Calculated properties

CuSiO (space group C2)
functional: DFT (r2SCAN)
ΔHf: -1.46 eV/atom

HgNb2O6 (space group No. 60)
functional: r2SCAN+rVV10
mean atomic volume: 12.6 Å³ per atom

LiBiS2 (space group No. 164)
functional: hybrid DFT (HSE06)
calculated Eg (direct): 2.12 eV

AuSbO (space group No. 2)
functional: r2SCAN+rVV10
density ρ: 9.96 g/cc
energy relative to competing phases: 69 meV/atom
cohesive energy of the solid: 3.90 eV/atom
N(EF): 0.15 per eV per atom